Calculated properties

At the transition-state theory with Eckart tunneling on ωB97M-V//ωB97X-D3(BJ) (ωB97X-V for some structures) level, the gas-phase ligand exchange NiCl2 + SiH2Cl2 → NiHCl + SiHCl3 (remark: not checked against measurements) shows a log10 of the high-pressure-limit rate constant (cm³ molecule⁻¹ s⁻¹) at 100 °C of -19.1, a log10 of the high-pressure-limit rate constant (cm³ molecule⁻¹ s⁻¹) at 200 °C of -18.0, a log10 of the high-pressure-limit rate constant (cm³ molecule⁻¹ s⁻¹) at 300 °C of -17.2 and a log10 of the high-pressure-limit rate constant (cm³ molecule⁻¹ s⁻¹) at 400 °C of -16.7. At the transition-state theory with Eckart tunneling on r2SCAN-D4//ωB97X-D3(BJ) level, the homogeneous gas-phase protolytic reaction between SiH(CH₃)(OCH₃)₂ and CH₃OH producing SiH(OCH₃)₃ and CH₄ (remark: the same calculation in ωB97M-V missed its lab check on rates) shows a log10 of the high-pressure-limit rate constant (cm³ molecule⁻¹ s⁻¹) at 100 °C of -34.1, a log10 of the high-pressure-limit rate constant (cm³ molecule⁻¹ s⁻¹) at 200 °C of -30.2, a log10 of the high-pressure-limit rate constant (cm³ molecule⁻¹ s⁻¹) at 300 °C of -27.6 and a log10 of the high-pressure-limit rate constant (cm³ molecule⁻¹ s⁻¹) at 400 °C of -25.7. According to transition-state theory with Eckart tunneling on PW6B95-D3(BJ)//ωB97X-D3(BJ) (ωB97X-V for some structures), the gas-phase abstraction pathway from RuCl₂(CO)₃ + CH₃ to RuCl(CO)₃ + CH₃Cl (remark: not checked against measurements) has a log10 of the high-pressure-limit rate constant (cm³ molecule⁻¹ s⁻¹) at 100 °C of -15.2, a log10 of the high-pressure-limit rate constant (cm³ molecule⁻¹ s⁻¹) at 200 °C of -14.8, a log10 of the high-pressure-limit rate constant (cm³ molecule⁻¹ s⁻¹) at 300 °C of -14.5 and a log10 of the high-pressure-limit rate constant (cm³ molecule⁻¹ s⁻¹) at 400 °C of -14.3. At the transition-state theory with Eckart tunneling on PBE0-D3(BJ)//ωB97X-D3(BJ) level, the gas-phase protolysis GaH2(C2H5) + H2 → GaH3 + C2H6 (remark: the same calculation in ωB97M-V missed its lab check on rates) shows a log10 of the high-pressure-limit rate constant (cm³ molecule⁻¹ s⁻¹) at 100 °C of -27.1, a log10 of the high-pressure-limit rate constant (cm³ molecule⁻¹ s⁻¹) at 200 °C of -24.1, a log10 of the high-pressure-limit rate constant (cm³ molecule⁻¹ s⁻¹) at 300 °C of -22.1 and a log10 of the high-pressure-limit rate constant (cm³ molecule⁻¹ s⁻¹) at 400 °C of -20.6. According to transition-state theory with Eckart tunneling on PBE0-D3(BJ)//ωB97X-D3(BJ), the gas-phase oxidative addition TaHCp2 + H2O → TaH2Cp2(OH) (remark: the same calculation in ωB97M-V missed its lab check on rates; needs a change of spin, so may be far slower; may be far slower at low pressure; a path in another spin may be far faster; strong spin-orbit coupling is left out) has a log10 of the high-pressure rate constant k∞ (cm³ molecule⁻¹ s⁻¹) on the singlet potential energy surface at T = 100 °C of -15.3, a log10 of the high-pressure rate constant k∞ (cm³ molecule⁻¹ s⁻¹) on the singlet potential energy surface at T = 200 °C of -15.0, a log10 of the high-pressure rate constant k∞ (cm³ molecule⁻¹ s⁻¹) on the singlet potential energy surface at T = 300 °C of -14.8 and a log10 of the high-pressure rate constant k∞ (cm³ molecule⁻¹ s⁻¹) on the singlet potential energy surface at T = 400 °C of -14.6. At the transition-state theory with Eckart tunneling on ωB97M-V//ωB97X-D3(BJ) level, the gas-phase abstraction Ti(CH3)Cl3 + OH → Ti(CH2)Cl3 + H2O (remark: not checked against measurements) shows a log10 of the high-pressure-limit rate constant (cm³ molecule⁻¹ s⁻¹) at 100 °C of -13.1, a log10 of the high-pressure-limit rate constant (cm³ molecule⁻¹ s⁻¹) at 200 °C of -13.0, a log10 of the high-pressure-limit rate constant (cm³ molecule⁻¹ s⁻¹) at 300 °C of -12.8 and a log10 of the high-pressure-limit rate constant (cm³ molecule⁻¹ s⁻¹) at 400 °C of -12.7. According to transition-state theory with Eckart tunneling on PW6B95-D3(BJ)//ωB97X-D3(BJ), the gas-phase protolysis Ti(OH)I3 + H2O → Ti(OH)2I2 + HI (remark: the same calculation in ωB97M-V missed its lab check on rates; a structure keeps a stray imaginary mode) has a log10 of the high-pressure-limit rate constant (cm³ molecule⁻¹ s⁻¹) at 100 °C of -18.6, a log10 of the high-pressure-limit rate constant (cm³ molecule⁻¹ s⁻¹) at 200 °C of -17.5, a log10 of the high-pressure-limit rate constant (cm³ molecule⁻¹ s⁻¹) at 300 °C of -16.8 and a log10 of the high-pressure-limit rate constant (cm³ molecule⁻¹ s⁻¹) at 400 °C of -16.2. According to transition-state theory with Eckart tunneling on PW6B95-D3(BJ)//ωB97X-D3(BJ), the gas-phase protolysis of bis(ethylene)(cyclopentadienyl)rhodium(I) with PH₃ to Rh(C₂H₄)₂(PH₂) + CpH (remark: the same calculation in ωB97M-V missed its lab check on rates) has a log10 of the high-pressure-limit rate constant (cm³ molecule⁻¹ s⁻¹) at 100 °C of -32.7, a log10 of the high-pressure-limit rate constant (cm³ molecule⁻¹ s⁻¹) at 200 °C of -28.7, a log10 of the high-pressure-limit rate constant (cm³ molecule⁻¹ s⁻¹) at 300 °C of -26.1 and a log10 of the high-pressure-limit rate constant (cm³ molecule⁻¹ s⁻¹) at 400 °C of -24.2. According to transition-state theory with Eckart tunneling on PBE0-D3(BJ)//ωB97X-D3(BJ), MoF₆ + GeH₄ → MoHF₅ + GeH₃F (gas-phase ligand exchange) (remark: not checked against measurements) has a log10 of the high-pressure-limit rate constant (cm³ molecule⁻¹ s⁻¹) at 100 °C of -29.0, a log10 of the high-pressure-limit rate constant (cm³ molecule⁻¹ s⁻¹) at 200 °C of -25.6, a log10 of the high-pressure-limit rate constant (cm³ molecule⁻¹ s⁻¹) at 300 °C of -23.3 and a log10 of the high-pressure-limit rate constant (cm³ molecule⁻¹ s⁻¹) at 400 °C of -21.7. According to transition-state theory with Eckart tunneling on PW6B95-D3(BJ)//ωB97X-D3(BJ), HfCl₄ + In(CH₃)₃ → Hf(CH₃)Cl₃ + In(CH₃)₂Cl (gas-phase ligand exchange) (remark: not checked against measurements; overstated, as the saddle lies below the reactants) has a log10 of the high-pressure-limit rate constant (cm³ molecule⁻¹ s⁻¹) at 100 °C of -12.5, a log10 of the high-pressure-limit rate constant (cm³ molecule⁻¹ s⁻¹) at 200 °C of -12.8, a log10 of the high-pressure-limit rate constant (cm³ molecule⁻¹ s⁻¹) at 300 °C of -13.1 and a log10 of the high-pressure-limit rate constant (cm³ molecule⁻¹ s⁻¹) at 400 °C of -13.3. At the transition-state theory with Eckart tunneling on PBE0-D3(BJ)//ωB97X-D3(BJ) level, the gas-phase protolysis WBr4I + HI → WBr3I2 + HBr (remark: the same calculation in ωB97M-V missed its lab check on rates; strong spin-orbit coupling is left out) shows a log10 of the high-pressure-limit rate constant (cm³ molecule⁻¹ s⁻¹) at 100 °C of -14.9, a log10 of the high-pressure-limit rate constant (cm³ molecule⁻¹ s⁻¹) at 200 °C of -14.7, a log10 of the high-pressure-limit rate constant (cm³ molecule⁻¹ s⁻¹) at 300 °C of -14.5 and a log10 of the high-pressure-limit rate constant (cm³ molecule⁻¹ s⁻¹) at 400 °C of -14.4. At the transition-state theory with Eckart tunneling on PW6B95-D3(BJ)//ωB97X-D3(BJ) level, the gas-phase abstraction Rh(EtCp)(CO)2 + NH2 → Rh(cyclo[C(CH2CH2)CHCHCHCH])(CO)2 + NH3 (remark: not checked against measurements) shows a log10 of the high-pressure-limit rate constant (cm³ molecule⁻¹ s⁻¹) at 100 °C of -16.4, a log10 of the high-pressure-limit rate constant (cm³ molecule⁻¹ s⁻¹) at 200 °C of -15.9, a log10 of the high-pressure-limit rate constant (cm³ molecule⁻¹ s⁻¹) at 300 °C of -15.6 and a log10 of the high-pressure-limit rate constant (cm³ molecule⁻¹ s⁻¹) at 400 °C of -15.2.